DFT results

Task: estimate the r2SCAN+rVV10//rev-vdW-DF2 result for the reaction SiH4* → SiH3* + H* on Si-terminated PtSi(011) (axes b < a < c) precovered with 3.8 CH3 per nm² (supercell area of 1.58 nm²) (remark: the same calculation in rev-vdW-DF2 missed its lab check on clean surfaces' barriers; it binds differently on the clean surface).
Answer: change in transition-state energy from the clean surface, with both energies relative to the gas 0.12 eV

Task: estimate the r2SCAN+rVV10 result for polar orthorhombic (Pca21) HfO2 with Ba on 6.25% of the cation sites and compensating vacancies on 3.12% of the O sites (clamped to the polar phase's (001) plane at 0% biaxial strain, in its own lowest orientation, one quasi-random Hf30Ba2O62 cell) (remark: not checked against measurements).
Answer: energy difference from the polar Pca2_1 film, E − E_film(Pca2_1) 0.0 meV per formula unit

Q: What does r2SCAN+rVV10 give for the etch step (*Ge)2(*GeF)GeF + H2O(g) → (*Ge)2GeF(OH) + *GeHF (H2O breaking the Ge-Ge dimer bond) on Ge(100)-(2×1), with one F on each dimer atom (1.28 nm² cell) (remark: its k-points omit Γ, so the gap may be too wide)?
A: The highest occupied orbital energy of the initial slab on the absolute vacuum scale is -7.30 eV and the vacuum-aligned LUMO level of the starting slab is -5.94 eV.

Task: estimate the r2SCAN+rVV10 result for the etch step *TaCl + *Cl → TaCl2(g) (the Ta is an adatom, and takes Cl from the terrace) on Cl-covered Ta(110) (0.8 Cl atoms per nm² on the terrace) (1.23 nm² supercell) (remark: not checked against measurements; a higher saddle may lie on the way; the product is barely a minimum).
Answer: energy barrier of the back reaction from the adsorbed products 0.02 eV

Q: What does rev-vdW-DF2 give for an extra Al atom on the S side of free-standing Janus monolayer WSSe in the 2H phase (remark: a shallow level, mostly set by the cell's size; depends on the cell's size; such values missed their lab check)?
A: The (0/+) donor level above the valence band is 1.30 eV, the (0/+) donor level below the conduction band is 0.44 eV and the ε(+1/0) − E_vac is -4.34 eV.

Q: What does collision-limit rate theory on ωB97M-V//ωB97X-D3(BJ) give for Br + AlH(CH₃)₂ → HBr + Al(CH₃)₂ (abstraction, gas phase) (remark: no saddle was found, and the real rate may be far lower; the pair may be trapped as a complex)?
A: The decadic logarithm of an upper limit on the probability that a collision results in reaction at 100 °C in the high-pressure limit is -0.2, the decadic logarithm of an upper limit on the probability that a collision results in reaction at 200 °C in the high-pressure limit is -0.2, the decadic logarithm of an upper limit on the probability that a collision results in reaction at 300 °C in the high-pressure limit is -0.1 and the decadic logarithm of an upper limit on the probability that a collision results in reaction at 400 °C in the high-pressure limit is -0.1.

Q: What does PBEsol give for the band of the bend of CH bonded to two O (the lower in wavenumber of 2 such; one mode per cell) at the reacting site after the step O-Ru(C5H5)* + HCOOH → O-Ru(O2CH)* + CpH (earlier: RuCp2 binds at O-H and loses Cp as CpH) on α-cristobalite SiO₂(101) with a single-silanol density of 4.9 nm⁻² (1.6 nm² surface cell) (remark: such values missed their lab check in r2SCAN+rVV10; the product may have lower forms)?
A: The harmonic frequency is 924 cm-1.

Task: estimate the LAK on r2SCAN geometries result for an O atom (bonded to 1 In, 1 Ga and 2 Zn; 3.21 Å from the defect) at interstitial H (charge -1; as a hydroxyl; nearest metals Zn at 2.4 Å, Zn at 2.6 Å, Ga at 2.7 Å, In at 2.7 Å and In at 3.0 Å) in a-InGaZnO (In:Ga:Zn = 3:2:1) (remark: such values missed their lab check; a learned potential made the glass; metals trap two of the electrons, and in HSE06 such forms are almost never as stable as charge +1; includes a lasting rearrangement of the glass).
Answer: nuclear quadrupole coupling constant C_Q of ¹⁷O -3.92 MHz

Q: What does HSE06 on r2SCAN geometries give for an O atom (bonded to 3 Ga; 3.75 Å from the defect) at interstitial H (charge +1; as a hydroxyl; nearest metals Zn at 2.3 Å, Ga at 2.4 Å, Ga at 2.9 Å, Zn at 3.0 Å and Ga at 3.1 Å) in amorphous oxide of Ga and Zn in the atomic ratio 2:1 (remark: such values missed their lab check; a learned potential made the glass; includes a lasting rearrangement of the glass)?
A: The nuclear quadrupole coupling constant C_Q of ¹⁷O is 5.49 MHz.

Task: estimate the HSE06 result for the oxygen vacancy (V_O) close to the interface of arsenic-terminated In₀.₅Ga₀.₅As(001) with Al₂O₃ (3.6 Å into the amorphous Al2O3 from interface 2, the lower As-terminated (001) face of In0.5Ga0.5As against Al2O3, at a site bonded to 3 Al, Fermi level at the VBM of In0.5Ga0.5As, against O2 molecules) (remark: one site in one model; includes a wider rearrangement of the stack; not converged with the cell's size; not checked against measurements).
Answer: E^f (q = 0) 6.46 eV

Task: estimate the HSE06 ΔSCF on r2SCAN+rVV10 geometries result for an N atom (bonded to 2 C and Si, and to Zr of the surface; one of 2 alike) of intact adsorbed SiH(NMe2)3 on clean m-ZrO₂(1̄11) (adsorbate coverage of 0.75 per nm²) (remark: not checked against measurements).
Answer: N 1s CLS (ref.: N bonded to 2 C and Si in SiH(NMe2)3 gas) -0.80 eV

Task: estimate the rev-vdW-DF2 result for Ir(C2H4)Cp adsorbed on Ir(211) precovered with 4.4 CO per nm² (supercell area of 1.82 nm²) (remark: this method missed its lab check on clean surfaces).
Answer: formation energy (reference species: Ir(s), CH₄(g), H₂(g)) 5.40 eV